First-principles data

O4 Si1 Sn1 [Cmmm] / LDA / lowest q = 0 optical phonon frequency ν_opt (minus sign if imaginary) 135.8 cm^-1 / mean electronic dielectric constant ε∞ 4.033 / mean long-wavelength refractive index 2.008
As2 Cd2 Sr1 [P-3m1] / PBE+D3 / lowest q = 0 optical phonon frequency ν_opt (minus sign if imaginary) 58.49 cm^-1
Sc2InN3 [P4/mmm], +4.5% uniaxial strain along [001], other dimensions held / MACE-MPA-0 (machine-learned potential) / lowest q = 0 optical phonon frequency ν_opt (minus sign if imaginary) 82.29 cm^-1
O9 Sr3 Ti2 Zr1 [Cmmm] / rigid-ion Morse (force field) / lowest q = 0 optical phonon frequency ν_opt (minus sign if imaginary) 96.50 cm^-1
Co1 Hf1 Pt1 Si2 [Cmme] / PET-OMat-S (machine-learned potential) / lowest q = 0 optical phonon frequency ν_opt (minus sign if imaginary) 54.35 cm^-1
Fe1 Ga2 [P4/mmm] / MACE-MPA-0 (machine-learned potential) / lowest q = 0 optical phonon frequency ν_opt (minus sign if imaginary) 95.64 cm^-1
wurtzite cadmium sulfide, +2% biaxial strain in the (0001) plane / GGA-PBEsol / lowest q = 0 optical phonon frequency ν_opt (minus sign if imaginary) 43.70 cm^-1
YSc3AlN5 [Cm] / PET-OMAD-S (machine-learned potential) / lowest q = 0 optical phonon frequency ν_opt (minus sign if imaginary) 139.9 cm^-1
Ge1 O4 Si1 [Cmmm], at 1.5 GPa / GGA-PBEsol / lowest q = 0 optical phonon frequency ν_opt (minus sign if imaginary) 179.3 cm^-1 / mean electronic dielectric constant ε∞ 3.869
C2 Si1 Zr1 [Cm] / PET-MAD-S 1.6 (machine-learned potential) / lowest q = 0 optical phonon frequency ν_opt (minus sign if imaginary) 72.50 cm^-1
silver nitrite [Imm2], +2.4% uniaxial strain along [100] / rVV10 / lowest q = 0 optical phonon frequency ν_opt (minus sign if imaginary) 50.36 cm^-1
BaCaZrTiO6 [F-43m] / MACE-MPA-0 (machine-learned potential) / lowest q = 0 optical phonon frequency ν_opt (minus sign if imaginary) -160.2 cm^-1
Ga2 In1 P3 [P3m1], -3.6% biaxial strain in the (11-20) plane, other dimensions held / PET-OMAD-S (machine-learned potential) / lowest q = 0 optical phonon frequency ν_opt (minus sign if imaginary) 41.38 cm^-1
C2 Ta1 Ti1 [Pmmn], +1.5% shear strain between [001] and [100] / GGA-PBEsol / lowest q = 0 optical phonon frequency ν_opt (minus sign if imaginary) 130.8 cm^-1
Ba3 Se6 W1 [Fm-3m] / PET-MAD-S 1.6 (machine-learned potential) / lowest q = 0 optical phonon frequency ν_opt (minus sign if imaginary) -75.67 cm^-1
Al2 Ga1 N6 Sc3 [P3m1] / PET-OMat-S (machine-learned potential) / lowest q = 0 optical phonon frequency ν_opt (minus sign if imaginary) 39.40 cm^-1